First-principles data

Calculations on Cr<sub>2</sub>PtTe<sub>6</sub> [#162] with r2SCAN + spin-orbit coupling yield an orbital moments (spins along c, Pt) of 0.011 μB, an orbital moments (spins along c, Cr) of 0.008 μB, an orbital moments (spins along c, Te) of 0.016 μB, an orbital moments (spins along [1 −1 0], Pt) of 0.003 μB, an orbital moments (spins along [1 −1 0], Cr) of 0.001 μB and an orbital moments (spins along [1 −1 0], Te) of 0.015 μB.